Computed values

PBE predicts that intermetallic Co3Fe [No. 221] has a net magnetization of 1.9 μ_B/atom.